At the PET-MAD-S 1.6 (machine-learned potential) level, NbSiTi (I4/mmm) shows a formation energy of -0.68 eV atom⁻¹.
At the HISS level, AlRh₂Zn (Fm3̄m) shows an average volume per atom of 13.0 Å^3/atom.
At the PET-MAD-S 1.6+D3(BJ) (machine-learned potential) level, CsKPRb (F4̄3m) shows an average volume per atom of 34.3 Å^3/atom.
At the r2SCAN+SOC level, Cu₃Y₂Zn (R3̄m) shows a mean density of states in a window of roughly ±0.2 eV centred on EF of 0.655 states/eV per atom.